First-principles data

Within r²SCAN, a neutral Ru vacancy in ZrRuNiSi2 [I-4m2] (25-atom cell, from the pure elements) is found to have a defect formation energy of 1.4 eV.
Within LAK, a neutral Li interstitial in InGaPSb [Pmm2] (32-atom cell, from the pure elements) (remark: doubtful: it includes the strain energy of another functional's geometry) is found to have a defect formation energy of 0.3 eV.
A neutral silicon vacancy defect in carborundum [Imm2, orthorhombic] (in-plane strain: +2.25% biaxial, plane: (110), cell size: 32 atoms, μ_Si at the Si-rich limit) was studied in WC (remark: doubtful: it includes the strain energy of another functional's geometry), where its defect formation energy equals 7.9 eV.
A neutral copper vacancy defect in copper indium scandium oxide (Cu2InScO4) [P-3m1, trigonal] (32-atom cell, chemical potentials of the pure elements) was studied in PBEsol, where its defect formation energy equals 1.3 eV.
A neutral niobium vacancy defect (5-fold site) in ordered NbS1.5Te0.5 [Pmn21, orthorhombic] (24-atom cell, chemical potentials of the pure elements) was studied in PBE+D3(BJ), where its defect formation energy equals 4.1 eV.
A neutral zinc vacancy defect in intermetallic KZnBi [P4/nmm, tetragonal] (24-atom cell, chemical potentials of the pure elements) was studied in r²SCAN (remark: doubtful), where its defect formation energy equals 0.7 eV.
Within SevenNet-0 (machine-learned potential), a neutral cobalt antisite on the nickel site in cobalt nickel silicide (CoNiSi4) [R-3m, rhombohedral] (24-atom cell, chemical potentials of the pure elements) is found to have a defect formation energy of -0.3 eV.
Within r²SCAN, a neutral cadmium vacancy defect (next to 4 S) in Cd5HgS5Se [P31m, trigonal] (36-atom cell, chemical potentials of the pure elements) is found to have a defect formation energy of 4.4 eV.
Within PBEsol, a neutral tin vacancy defect in kesterite-type copper zinc tin sulphide (32-atom cell, chemical potentials of the pure elements) is found to have a defect formation energy of 3.3 eV.
Within PBE, neutral carbon at an interstitial site in tungsten ruthenium iridium oxide (WRuIr2O8) [Cmmm, orthorhombic] (24-atom cell, chemical potentials of the pure elements) is found to have a defect formation energy of 2.8 eV.
A neutral fluorine vacancy defect (next to 3 Ba and 1 Sr) in ordered Ba0.5Sr0.5F2 [Pmn21, orthorhombic] (24-atom cell, chemical potentials of the pure elements) was studied in SevenNet-l3i5 (machine-learned potential), where its defect formation energy equals 5.8 eV.
A neutral Cd-on-Mg antisite in MgCdSe2 [I-42d] (32-atom cell, from the pure elements) was studied in MACE-MPA-0 (machine-learned potential), where its defect formation energy equals 1.3 eV.